Computed values

isolated slab with 8 metal-atom layers built from bulk ferroelectric Pca21 HfO₂ in the (011) orientation, c-axis polarization, NH-for-O substitution on both sides of the slab (1 per side, cell area 37 Å²) | one-shot HSE06 on r2SCAN+rVV10 orbitals and geometries (remark: not checked against measurements; it may have no barrier to the lower form; sensitive to the arrangement of H; only metastable; the k-mesh can miss a band edge) | ionization energy at the positive polar face 5.62 eV | IP (P⁻ surface) 6.90 eV | depth of the conduction band minimum below the vacuum level of the positive polar face 1.26 eV | electron affinity of the negative polar surface 2.55 eV | calculated band gap E_g (counting any surface states) 4.36 eV
free-standing (110) slab of tetragonal (P42/nmc) Hf₀.₅Zr₀.₅O₂ with 6 cation layers, Miller indices referred to a 3.6 × 3.6 × 5.2 Å cell, alternating Hf and Zr planes, 1 NH₃ adsorbed per 26 Å² cell on each surface | r2SCAN+rVV10 (remark: not checked against measurements; it may have no barrier to the lower form; sensitive to the arrangement of H; only metastable; the k-mesh can miss a band edge) | ionisation energy (mean of both faces) 6.28 eV | depth of the conduction band minimum below the vacuum level, averaged over both faces 2.14 eV | calculated band gap E_g (counting any surface states) 4.14 eV
isolated slab with 7 metal-atom layers built from bulk ferroelectric Pca21 ZrO₂ in the (001) orientation, polar axis along c, clean surfaces, labeled by the as-cut polarization | one-shot HSE06 on r2SCAN+rVV10 orbitals and geometries (remark: not checked against measurements; the film left that phase as it relaxed, and what it became depends on the search; the k-mesh can miss a band edge) | ionization energy at the positive polar face 8.16 eV | IP (P⁻ surface) 8.11 eV | depth of the conduction band minimum below the vacuum level of the positive polar face 2.98 eV | electron affinity of the negative polar surface 2.93 eV | calculated band gap E_g (counting any surface states) 5.18 eV